Simulation summary

(101) surface of α-cristobalite SiO2 with 4.9 Q³ silanols/nm², band of the O-H stretch of OH bonded to Al and Si (mixed with the O-H stretch of weakly hydrogen-bonded OH bonded to Si; one mode per cell) at the reacting site after the step O-SiMe3* + Al2Me6 → O-Al2Me5* + SiMe4 (earlier: SiMe3(NMe2) binds at O-H and loses NMe2 as HNMe2), lateral cell size 1.6 nm² / PBEsol (remark: such values missed their lab check in r2SCAN+rVV10; the product may have lower forms) / harmonic wavenumber: 3630 cm-1
zircon-type hafnium(IV) silicate, vacancy on the silicon sublattice next to substitutional phosphorus on the silicon site (VSi–PSi), charge 0, spin 1/2, about C1 symmetry, nucleus: O with 1 O at 1.31 Å, part of the defect and with the most spin / HSE06 / principal ¹⁷O hyperfine value (smallest in size): 56.4 MHz / principal ¹⁷O hyperfine value (middle in size): 58.1 MHz / principal ¹⁷O hyperfine value (largest in size): -294 MHz / core-polarization part of the isotropic ¹⁷O hyperfine coupling: 97.5 MHz
Si3N4 on the polar faces of Al0.25Ga0.75N, Si atom (bonded to 3 N at 1.76 to 1.83 Å and 1 Si at 2.58 Å; 1.3 Å from the defect's centre; 3.3 Å into the amorphous Si3N4 from the interface at the N face (000-1) of Al0.25Ga0.75N) at an N vacancy (charge +1; 4.0 Å into the amorphous Si3N4 from the interface at the N face (000-1) of Al0.25Ga0.75N) in a stack / HSE06 (remark: one small model of the interface) / intrinsic-atomic-orbital (IAO) charge of Si (ground state): 0.91 e
hydroxylated monoclinic ZrO2(-111) surface (4.5 bridging OH/nm²), surface Zr atom (bonded to 6 O, and to N of the adsorbate; 1.4 Å below the adsorbate-free surface's top heavy atom) beside intact adsorbed Hf(NMe2)4, θ = 0.75 nm⁻² / r2SCAN ΔSCF on r2SCAN+rVV10 geometries (remark: its lab check passed, but had no case like this; a bond of the surface opens; less sure for a transition metal in a compound) / core-level Zr 3d5/2 binding-energy shift (relative to the substrate's own line): -0.08 eV / initial-state part of the Zr 3d5/2 shift (relative to the substrate's own line): -0.05 eV / final-state (screening) part of the Zr 3d5/2 shift (relative to the substrate's own line): -0.03 eV
the reaction HI* → H* + I* on Mo(110) precovered with 1.8 CH2CHCHCH2 per nm², 1.12 nm² cell / RPBE//rev-vdW-DF2 (remark: the layer has a lower arrangement that the search missed; the clean surface was searched harder than the layer; the saddle is mainly another motion than the bond's breaking; the clean surface's value is doubtful) / energy of the transition state less that on the clean surface, both relative to the gas: 0.19 eV
germanium, technetium substitutional (TcGe), energetically preferred configuration in each charge state / HSE06 / transition level above valence band (0/-1): 0.11 eV / pressure coefficient of the transition level's height above the valence band (0/-1): -5 meV/GPa / pressure coefficient of the transition level's depth below the conduction band (0/-1): 55 meV/GPa
a-La2O3/a-SiO2 interface with a nearby oxygen vacancy, a-SiO2 side, 1.5 Å from interface 2, local coordination 1 La + 2 Si / HSE06 (remark: one site in one model; includes a wider rearrangement of the stack; not converged with the cell's size; this method missed its lab check) / transition level above valence band of amorphous SiO2 (+1/0): 4.80 eV / transition level below conduction band of amorphous SiO2 (+1/0): 2.67 eV
6-cation-layer rutile (P42/mnm) TiO2(110) slab in vacuum, p(2×1), clean surfaces, 1 substitutional Al at Ti sites with 1 F at O sites per 38 Å² cell, dopants in the middle of the film / r2SCAN+rVV10 (remark: not checked against measurements; the k-mesh can miss a band edge) / ionisation energy (face with the higher vacuum level): 7.70 eV / ionisation energy (face with the lower vacuum level): 7.49 eV / electron affinity (face with the higher vacuum level): 5.52 eV / electron affinity (face with the lower vacuum level): 5.32 eV / theoretical band gap (counting any surface states): 2.17 eV
SiMe3(NMe2) adsorbed on bare amorphous Al2O3, coverage 0.90 per nm², intact / r2SCAN+rVV10 (remark: one small patch, and a learned potential made the glass; at best metastable, as a reacted form is lower in r2SCAN+rVV10) / shortest bond from adsorbate N to surface Al: 2.01 Å / largest change in Si-N bond length on adsorption: 0.099 Å / largest change in C-N bond length on adsorption: 0.042 Å / largest change in Si-C bond length on adsorption: -0.013 Å
bare amorphous InGaZnO4, one impact of a neutral 35 eV Ar atom, perpendicular incidence, impact site 0.1 Å from the centre of the largest hollow among the top atoms, path missing O (1.8 Å below the top) by 1.13 Å and Zn (2.4 Å below the top) by 1.83 Å, slab temperature 0 K, depth origin at the host's highest atom, increasing downward / r2SCAN molecular dynamics (remark: one trajectory, not a mean; a learned potential made the glass) / gain in potential energy (at 35.4 fs): 8.40 eV / gain in potential energy (at 42.7 fs): 9.07 eV / gain in potential energy (at 65.2 fs): 19.11 eV / gain in potential energy (at 83.4 fs): 13.54 eV / gain in potential energy (at 181.5 fs): 19.06 eV / gain in potential energy (at 261.7 fs): 16.19 eV
gallium monophosphide (P63mc), wurtzite phase, under uniaxial tensile stress in the [0001] direction / PBEsol (remark: the same calculation in r2SCAN missed its lab check) / ideal tensile strength (first peak of the true stress): 16.2 GPa
amorphous In-Zn mixed oxide with a molar In-to-Zn ratio of 5:1, H atom (of a hydroxyl; nearest O at 0.968 and 2.17 Å; its O has Zn at 2.01 Å (which has 4 O), In at 2.17 Å (5 O)) at interstitial H (charge +1; as a hydroxyl; nearest metals Zn at 2.4 Å, In at 2.7 Å, In at 2.8 Å, In at 3.0 Å and In at 3.5 Å) / HSE06 on r2SCAN geometries (remark: such values missed their lab check, which had only other elements; a learned potential made the glass) / quadrupole coupling C_Q of ²H: 0.297 MHz / field-gradient asymmetry η: 0.02